Q: What does r²SCAN give for an interstitial O2 molecule in amorphous In-Ga-Zn oxide (In:Ga:Zn = 2:3:1) (at a site beside a void where it rests at charge 0 as a triplet O2 molecule, with O bonded to no metal, and O bonded to no metal, Fermi level at the conduction band minimum, against O2 gas) (remark: a learned potential made the glass; not checked against measurements, and a related check on crystals missed; without dispersion; one site in one model; includes a lasting rearrangement of the glass)?
A: The formation energy in charge state -2 is -0.48 eV.

Task: estimate the r2SCAN+rVV10//rev-vdW-DF2 result for CH3CH(CH3)O(ads) on TiN(100) with N/Ti termination (remark: the same calculation in rev-vdW-DF2 missed its lab check).
Answer: formation energy (gas-phase references: CH4, H2O, H2) 0.87 eV

Q: What does r2SCAN+rVV10//rev-vdW-DF2 give for OH adsorbed on the Mo(111) surface (remark: the same calculation in rev-vdW-DF2 missed its lab check)?
A: The formation energy w.r.t. H2O(g) + H2(g) is -1.41 eV.

Task: estimate the RPBE//rev-vdW-DF2 result for CHCHC(ads) on HfN(100) with Hf/N termination (remark: the same calculation in rev-vdW-DF2 missed its lab check; the program warned about an electronic state).
Answer: formation energy w.r.t. CH4(g) + H2(g) 5.18 eV

Q: What does r2SCAN+rVV10//rev-vdW-DF2 give for adsorbed Rh(CH3NC(CH3)NCH2) on RhAl(110) with mixed Al/Rh termination (remark: the same calculation in rev-vdW-DF2 missed its lab check)?
A: The formation energy (reference phases: Rh(s), CH4(g), NH3(g), H2(g)) is 5.09 eV.

Q: What does HSE06 (relaxed in HSE06) give for the nitrogen-on-oxygen substitutional defect in amorphous indium-gallium-zinc oxide (In:Ga:Zn molar ratio of 2:1:3) (threefold O site in the pristine host with Zn at 1.89 Å and In at 2.05 and 2.12 Å, EF = EC, ½N2 and ½O2 as references) (remark: a learned potential made the glass; not checked against measurements, and a related check on crystals missed; one site in one model)?
A: The formation energy in charge state +1 is 5.05 eV, the formation energy in charge state 0 is 4.62 eV and the formation energy in charge state -1 is 4.63 eV.

Task: estimate the r²SCAN result for amorphous In2O3 with one O atom replaced by N (in place of an O atom that had three In neighbors at 2.07, 2.08 and 2.14 Å, Fermi level at the bottom of the conduction band, with 1/2 N2 and 1/2 O2 as references) (remark: a learned potential made the glass; not checked against measurements, and a related check on crystals missed; a single hole may be bound too weakly; one site in one model).
Answer: formation energy in charge state 0 4.58 eV

Q: What does DD-PBE0 give for a N2_i molecule in a-In-Ga-Zn-O at an In:Ga:Zn atomic ratio of 1:4:1 (adjacent to a void, where the charge 0 state is an N2 molecule with no metal bound to either N, Fermi energy at the conduction band edge, relative to gaseous N2) (remark: a learned potential made the glass; not checked against measurements; without dispersion; one site in one model)?
A: The formation energy in charge state 0 is 1.91 eV.

Q: What does RPBE//rev-vdW-DF2 give for Mo(NH2)(CO) adsorbed on Mo/N-terminated β-Mo2N(001) (remark: the same calculation in rev-vdW-DF2 missed its lab check)?
A: The E_form (ref. Mo(s), CH4(g), H2O(g), NH3(g), H2(g)) is 2.01 eV.

Q: What does rev-vdW-DF2 give for Me-amd adsorbed on Ru(10-11) (Me-amd: N,N'-dimethylacetamidinate) (remark: this method missed its lab check)?
A: The formation energy (gas-phase references: CH4, NH3, H2) is 2.00 eV.

Task: estimate the r2SCAN+rVV10//rev-vdW-DF2 result for AlCp adsorbed on Al-terminated θ-CuAl2(001) (remark: the same calculation in rev-vdW-DF2 missed its lab check).
Answer: formation energy (against AlCp(g)) -1.55 eV and reaction energy of formation from solid aluminum, gaseous CH4 and gaseous H2 6.19 eV

Task: estimate the RPBE//rev-vdW-DF2 result for CH3CHCH3(ads) on CoSi(100) with Co/Si termination (remark: the same calculation in rev-vdW-DF2 missed its lab check).
Answer: formation energy w.r.t. CH4(g) + H2(g) 2.38 eV